Calculated properties

compound  space group  system  functional  remark  result
ZrSe₂  P2₁/c  -  PET-OMat-S (machine-learned potential)  doubtful: it includes the strain energy of another functional's geometry  formation energy from the elements -1.2 eV/atom
CdZnTe₂  P3m1  -  Stillinger-Weber (force field)  -  mean atomic volume 31 A^3/atom
SiSI₂  C2/m  -  rVV10  -  mean atomic volume 32 A^3/atom
Hf₂SSeTe₂  Cm  -3% (100) biaxial strain  PBE+D3(BJ)  -  mean atomic volume 25 A^3/atom
Mn₃Ni₃Sn₂  Amm2  +2.4% (001) biaxial strain, out-of-plane dimension fixed  PBEsol  -  density of states within about 0.2 eV of the Fermi energy 0.906 states/eV per atom; spin polarization P close to the Fermi level -16.10 %; largest single-site spin moment (m_max) 2.413 μB; strain energy 14.45 meV/atom; direction-averaged in-plane stress σ_ip (positive for tension) 7.028 GPa
HgZnS2  P2  -  PBEsol  -  cell parameter a 6.815 angstrom; b-axis length 3.893 angstrom; c-axis length 8.955 angstrom; density ρ 6.922 g cm⁻³; mean nearest-neighbor separation 2.378 angstrom; lattice angle β of the conventional cell 90.09 degrees
HfCoNiSi2  I-4m2  +3.6% biaxial strain in the (110) plane  PET-OMat-S (machine-learned potential)  -  mean atomic volume 14 A^3/atom
ScInO₃  R3̄  -  MACE-MPA-0 (machine-learned potential)  -  mean atomic volume 14 A^3/atom
W₂GeSi₃  Cmmm  -3% [100] uniaxial strain  PBEsol  -  mean atomic volume 14 A^3/atom
Au4PbSiP4  Amm2  -  PBE  -  mean atomic volume 21 A^3/atom
W₃MoS₈  Imm2  +1.5% (010) biaxial strain  PBE+D3(BJ)  -  cell parameter a 3.200 angstrom; b-axis length 24.11 angstrom; c-axis length 5.543 angstrom; density ρ 7.020 g cm⁻³; mean nearest-neighbor separation 2.414 angstrom; shortest S–neighbor distance in the first coordination shell 2.408 angstrom
ReNiBi  F4̄3m  -  PBEsol  -  density ρ 13.75 g cm⁻³; mean nearest-neighbor separation 2.611 angstrom; cell parameter a 6.030 angstrom; average nearest-neighbor distance at the 4-coordinate Bi site 2.611 angstrom